DFT results

| compound | space group | system | theory | remark | migration barrier at +1% strain under uniaxial stress along [100] in the most favourable orientation [eV] |
|---|---|---|---|---|---|
| rhombohedral lanthanum aluminium oxide | R-3c | interstitial K diffusion, path: the lowest for long-range travel, charge +1 | DFT-r2SCAN | rough, as the host's stress is far from linear; a rival form or path lies close; it may have changed its form; not checked against measurements | 1.290 |